DFT results

crystal & system & method & remark & per-molecule reaction energy ΔEr (from the uncoated surface and gaseous reactant, ΔEr < 0 favorable) [eV] & substrate workfunction (WF) before SAM deposition [eV] \\
\hline
bare Ni(111) substrate & ordered monolayer of the carboxylic acid C7HF5O2 (R-COOH → RCOO* + ½ H2, R = pentafluorophenyl), 3.21 × 10¹⁴ molecules/cm², 2 per cell & BEEF-vdW on rev-vdW-DF2 geometries & not checked against measurements & -1.00 & 5.28 \\